Calculated properties

an O vacancy near the interface of amorphous HfO2 on amorphous InGaZn4O7, 1.8 Å into the amorphous InGaZn4O7 from interface 1, total charge +2, reaction: H in the O vacancy + H on a nearby anion → the vacancy + H2 | HSE (remark: one path at one site in one model; not checked against measurements) | energy of the transition state relative to the final state 0.16 eV
the gas-phase reaction Hf(CH3O)3Cp + SiH3NHSiH3 → Hf(N(SiH3)2)(CH3O)3 + CpH, second reactant: a molecular model of an imide bridge; surface modeled: silicon nitride | ωB97M-V//ωB97X-D3(BJ) | Eckart κ(T) for the highest transition state at T = 100 °C 3 | Eckart κ(T) for the highest transition state at T = 200 °C 1.9 | Eckart κ(T) for the highest transition state at T = 300 °C 1.5 | Eckart κ(T) for the highest transition state at T = 400 °C 1.4